DFT results

Within HSE06 hybrid DFT, Mg2CdO3 (P-3m1) (+1.6% biaxial (10-10) strain at constant perpendicular cell length) is found to have a theoretical smallest valence-to-conduction band gap at the same k-point of 3.394 eV.
Within HSE06 hybrid DFT, Be3Hg3S4Se2 (P3m1) is found to have a theoretical smallest valence-to-conduction band gap at the same k-point of 0.522 eV and a m_h* (harmonic average over directions) of 0.315 m₀.
Mg3ZnS3Te (R3m) was studied in HISS, where its theoretical smallest valence-to-conduction band gap at the same k-point equals 3.163 eV.
Within r2SCAN0, ordered Cd0.125Zn0.875O (P3m1) is found to have a theoretical smallest valence-to-conduction band gap at the same k-point of 2.614 eV.
Within MS2, α-hexacelsian (BaAl2Si2O8) is found to have a theoretical smallest valence-to-conduction band gap at the same k-point of 5.500 eV.
Within CAM-B3LYP+SOC, LaSc5O9 (Cm) is found to have a theoretical smallest valence-to-conduction band gap at the same k-point of 8.200 eV.
Rh2O3(II)-type In2O3 ((010)-plane biaxial strain: +3%) was studied in PBE0-1/3, where its theoretical smallest valence-to-conduction band gap at the same k-point equals 3.874 eV, its energy relative to the unstrained structure equals 20.37 meV atom⁻¹ and its average in-plane stress (tensile positive) equals 8.597 GPa. When unstrained In2O3 (Ia-3) is measured, the band gap is 2.7 eV.
Ba2H2O2ClBr (P3m1) was studied in DSH, where its theoretical smallest valence-to-conduction band gap at the same k-point equals 7.767 eV.
Within DFT (PBEsol), HP-Bi2O3 (P31c) is found to have a theoretical smallest valence-to-conduction band gap at the same k-point of 1.532 eV. As measured, Bi2O3 (β, tetragonal, P-421c) has a band gap of 2.58 eV.
Within mTASK, BaCdOTe (P63mc) is found to have a theoretical smallest valence-to-conduction band gap at the same k-point of 3.301 eV.
ordered Ba0.5Ca0.5S (R-3m) (+1.6% biaxial (0001) strain at constant perpendicular cell length) was studied in r2SCAN meta-GGA, where its theoretical smallest valence-to-conduction band gap at the same k-point equals 2.981 eV.
Ba2AgAuSb2 (Pc) (+1% uniaxial deformation along [100]) was studied in HISS, where its theoretical smallest valence-to-conduction band gap at the same k-point equals 0.634 eV, its energy relative to the unstrained structure equals 0.543 meV atom⁻¹ and its axial stress under uniaxial loading (tensile positive) equals 0.546 GPa.
Within r2SCAN meta-GGA, AlGaSb2O8 (P2) ((001)-plane biaxial strain: -0.5%) is found to have a theoretical smallest valence-to-conduction band gap at the same k-point of 2.727 eV.
Within DFT-LDA, TlLiCd3O4 (Cm) is found to have a theoretical smallest valence-to-conduction band gap at the same k-point of 1.215 eV.
CuIn3As2S2 (P-4m2) (at the lattice parameters of CuIn3P2S2) was studied in HSE06 hybrid DFT, where its theoretical smallest valence-to-conduction band gap at the same k-point equals 0.807 eV.
Within HSE12s, As2Se3 (P-3m1) (external pressure of 2 GPa) is found to have a theoretical smallest valence-to-conduction band gap at the same k-point of 0.798 eV. Experimentally, As2Se3 (phase not stated) at ambient pressure has a smallest direct gap of 2.2 eV (single crystal, optical absorption and photoconduction).